DFT results

## Ba2AlAs, (010) thin film, thickness t ≈ 8 Å (ordered-cell indices)
LDA results
density of states within about 0.2 eV of the Fermi level: 0.931 states/eV per atom